formula; space group; system; theory; remark; ⁶⁷Zn principal hyperfine coupling constant (smallest in magnitude) [MHz]; ⁶⁷Zn principal hyperfine coupling constant (intermediate in magnitude) [MHz]; largest-magnitude principal value of the ⁶⁷Zn hyperfine tensor [MHz]
cassiterite (SnO2); -; Zn(Sn) defect, charge 0, spin 1, about C2v symmetry, nucleus: Zn with 4 O at 1.98 to 2.08 Å, part of the defect, 2.32 Å from the atom with the most spin; HSE; "a lower, rearranged state exists; the isotropic part lacks core polarization"; -3.73; -3.99; -4.20
wurtzite ZnO; P63mc, No. 186; Ir(Zn) defect, charge 0, spin 3/2, about C3v symmetry, nucleus: Zn with 4 O at 1.96 to 1.98 Å, 3.26 Å from the atom with the most spin, mean of 6 alike; HSE; the isotropic part lacks core polarization; -1.09; -1.33; -1.79